Task: estimate the HSE12s result for the point defect Cd_Ga in Ca2AuGa (space group Fm-3m) (1 in 8).
Answer: DOS within ~0.4 eV of EF 0.494 states/eV per atom

Task: estimate the PBEsol result for CsRbCd2Sb2 (space group P4mm).
Answer: DOS within ~0.4 eV of EF 0.110 states/eV per atom